Simulation summary

DFT-r2SCAN run on amorphous Ga-Zn-O with Ga:Zn = 2:1, O atom (bonded to 3 Ga; 3.55 Å from the defect) at interstitial H (charge +1; as a hydroxyl; nearest metals Ga at 2.3 Å, Zn at 2.4 Å, Ga at 2.5 Å, Ga at 2.5 Å and Zn at 2.6 Å) (remark: not checked against measurements; a learned potential made the glass; without the cell's charged background, about 0.2 eV higher per unit of positive charge; with the core hole its sign may differ) finished: initial-state oxygen 1s core-electron binding energy minus its mean value in the film without defects = 0.89 eV, initial-state O 1s core-level binding energy shift relative to the same atom in the defect-free structure = 0.19 eV
HISS run on Si-site P complexed with H in the vicinity of the Si(001)–HfSiO₄ interface, d = 3.2 Å into Si, interface 1: upper Si(001)/HfSiO₄ (remark: one site in one model; shallow levels aren't counted; its depth differs with its charge) finished: stable charge state at the Si VBM = 2 e, q at EF = E_CBM of Si = 0.00 e
DFT-HSE06 run on theta-Al₂O₃, defect pair of the Al vacancy and H at an interstitial site, charge -1, spin 1/2, on the Al site with 4 O at a mean 1.77 Å, about Cs symmetry, nucleus: Al with 6 O at 1.87 to 1.97 Å, part of the defect, 3.56 Å from the atom with the most spin (remark: the isotropic part lacks core polarization) finished: aluminum-27 A-tensor principal value closest to zero = 0.33 MHz, principal ²⁷Al hyperfine coupling of second-largest magnitude = -0.95 MHz, ²⁷Al principal hyperfine constant Aii (largest in magnitude) = -0.97 MHz
TASK on r2SCAN geometries run on AlP (F-43m) at 6.25% Si occupancy of the P site (1.5×10²¹ Si atoms per cm³), neutral dopants in a periodic supercell, undoped r2SCAN lattice parameters, without SOC (remark: not checked against measurements; its carriers are neither clearly free nor bound; the valence band edge is ill-defined) finished: change in energy with doping of the lowest level arising from valence band edge splitting = -0.403 eV, spectral weight of the lowest sublevel of the split valence band edge = 32 %, energy shift upon doping of the second-lowest component of the split valence band maximum = 0.451 eV, VBM spectral weight (second split component from the bottom) = 66 %
HSE06 on r2SCAN+rVV10 geometries run on Pca2₁ Hf₀.₅Zr₀.₅O₂ with 6.25% Ag on cation sites, compensated by vacancies on 4.69% of O sites, stress-free, one Hf₁₅Zr₁₅Ag₂O₆₁ SQS, homogeneous ferroelectric reversal along the tetragonal-mediated path (remark: the tetragonal structure is distorted) finished: calculated electronic band gap (at the transition state) = 4.15 eV
DFT-r2SCAN run on amorphous indium gallium zinc oxide with an atomic ratio of In:Ga:Zn = 2:1:3, O atom (bonded to 2 In and 1 Ga at 1.87 to 2.21 Å), quenched structure 6, no defects (remark: such values missed their lab check; a learned potential made the glass) finished: C_Q(¹⁷O) = 4.94 MHz, electric-field-gradient (EFG) asymmetry η = 0.18
DFT-r2SCAN run on intermetallic IrAl (Pm3̄m), vacancy-assisted Li migration, substitutional on the Al site, paired with V_Al (remark: not checked against measurements; the ideal crystal is unstable in this method; an upper bound; activation energies built on it missed their lab check) finished: Em (3D) = 2.62 eV, energy of the highest solute–vacancy exchange transition state above the lowest-energy solute–vacancy pair = 2.17 eV
HSE06 on r2SCAN geometries run on Zr-doped GaN (P63mc, 2.78% of Ga sites substituted, 1.2×10²¹ cm⁻³), neutral dopants in a periodic supercell, undoped r2SCAN lattice parameters, without SOC (remark: this method missed its lab check) finished: calculated band-gap change ΔEg for jellium electron doping of the pure host to the same carrier concentration = -0.132 eV, optical band gap widening (undoped host, same electron concentration, jellium background) = 1.437 eV, m*_opt (undoped host + jellium, same electron concentration) = 0.436 m_e, unscreened plasma energy Ep of the undoped host with an equal conduction-electron density on a uniform positive background = 1.96 eV
DFT-PBEsol run on amorphous InGaZnO4 with 6.9 OH per nm², band of the antisymmetric Ga-O stretch of OH bonded to Ga and W (mixed with the skeletal bend at W bonded to four F and three O; symmetric W-O stretch of OH bonded to Ga and W; one mode per cell) at the reacting site after the step O-WF5* + H2O → O-WF4(OH)* + HF (earlier: WF6 binds at O-H and loses F as HF), 1.2 nm² cell (remark: one small patch, and a learned potential made the glass; the product may have lower forms) finished: avg. bond length (stretching bonds) = 1.960 angstrom
LDA on r2SCAN+rVV10 geometries run on a shorted capacitor of tetragonal (P42/nmc) Hf0.5Zr0.5O2 (100) between Ni(001) electrodes, 8 cation planes thick, ordered alloy, clamped to the polar phase's lattice, pseudocubic indices, fourfold axis in the plane along the polar phase's long axis, fcc Ni strained to fit the film, abrupt single-domain model (remark: not checked against measurements) finished: magnitude of the film's internal electric field along the surface normal = 0.0 MV/cm
RPBE//rev-vdW-DF2 run on surface reaction CF(ad) → C(ad) + F(ad) on Ru(0001) with coadsorbed carbon at 3.9 atoms/nm², slab area 1.02 × 10⁻¹⁴ cm² per cell (remark: the layer rearranges into a higher form than its reference, and a lower one may exist; the search may have missed a lower arrangement of the layer) finished: activation energy from the adsorbed reactant = 1.48 eV, reverse Ea relative to isolated adsorbed products = 0.96 eV, transition-state energy relative to that on the clean surface, both referenced to the gas phase = 0.91 eV
DFT-r2SCAN run on polar orthorhombic HfO₂ (Pca2₁), O-site C, 4-fold Hf-coordinated O site, mean distance 2.18 Å, total magnetic moment 1 μB for q = -1 and 0 μB for q = -2 (remark: such barriers missed their lab check, and real ones can be far lower) finished: classical barrier for electron capture at charge state -1 (configuration-coordinate diagram) = 0.61 eV, Marcus electron-capture barrier, q = -1 = 0.61 eV, Eb (Marcus), hole capture, q = -2 = 0.47 eV
r2SCAN+rVV10 run on a-SiO₂ with F at an areal density of 4.1 × 10¹⁴ cm⁻², etch step (*O)SiF3 + HF(g) + H2O(g) → *OH + H2O(g) + SiF4(g) (HF breaking the last Si-O back bond, with H2O as the proton's relay; once the site has reacted with 1 HF), surface Si with pre-reaction bonds to F of 1.56, 1.57 and 1.57 Å and to O of 1.61 Å, of which the 1.61 Å one breaks, lateral cell area 1.45 nm² (remark: not checked against measurements; one patch of a glass that a learned potential made; one site of one small amorphous model; the surface is metastable, as it has a lower form) finished: pre-reaction coadsorption energy of the two molecules (negative values indicate binding) = -1.14 eV, reaction energy ΔEr (free reactants → free products) = -0.20 eV, ΔE on going from isolated reactants to isolated products at the preferred site among those tested = -0.26 eV, E(adsorbed products) − E(separated reactants) = -1.24 eV, total desorption energy of the two gaseous products = 1.05 eV
optB88-vdW//rev-vdW-DF2 run on dissociation of adsorbed SiH₂I₂ into adsorbed SiHI₂ and H on the Ta-covered, Si-terminated TaSi₂(101̄2) surface (17.7 Ta nm⁻²), slab area 1.53 × 10⁻¹⁴ cm² per cell (remark: the same calculation in rev-vdW-DF2 missed its lab check on clean surfaces' barriers; the layer has a lower arrangement that the search missed; the surface itself rearranges; only an estimate, as no saddle converged; a reactant or product has no intact minimum) finished: saddle-point energy with respect to the gaseous reactant = -0.80 eV
r2SCAN on HSE06 geometries run on A-type La₂O₃, La-site Y, charge +1, spin 1/2, about C1 symmetry, nucleus: O with 1 Y at 2.26 Å and 3 La at 2.38 to 2.52 Å, 2.96 Å from the atom with the most spin (remark: in a test radical the isotropic part was over 25% off the all-electron value) finished: a_iso(¹⁷O) = -11.9 MHz, anisotropic part b of the ¹⁷O hyperfine interaction (A∥ = a_iso + 2b) = -13.6 MHz
DFT-PBEsol run on Ru diffusion along the coincidence interface of Rh(111) with O-terminated α-quartz SiO2(0001), matched at 13:4 surface cells, rotated by 13.9°, SiO2 strained by -1.5% and -1.5% (remark: the same calculation in r2SCAN missed its lab check; an idealized interface; not relaxed in its magnetic state) finished: activation energy difference relative to bulk diffusion, along the easiest direction = -1.39 eV, segregation-corrected activation energy difference, Qgb + E_seg − Q_bulk (easiest direction) = -1.81 eV